Calculated properties

crystal	space group	system	theory	bond length d of the most stretched Si–Si pair at a shear strain of 17.5% [Å]	bond length d of the most stretched Si–Si pair at a shear strain of 21% [Å]	bond length d of the most stretched Si–Si pair at a shear strain of 24.5% [Å]	bond length d of the most stretched Si–Si pair at a shear strain of 28% [Å]	bond length d of the most stretched Si–Si pair at a shear strain of 31.5% [Å]	bond length d of the most stretched Si–Si pair at a shear strain of 35% [Å]
Si	Fd-3m, #227	ordered alloy with carbon at a site fraction x = 1/16 on the silicon sublattice, cell formula Si15C, SG F-43m, charge 0, shear plane (111), shear direction [11-2], other σij = 0	DFT-r2SCAN	2.448	2.471	2.500	2.528	2.560	2.591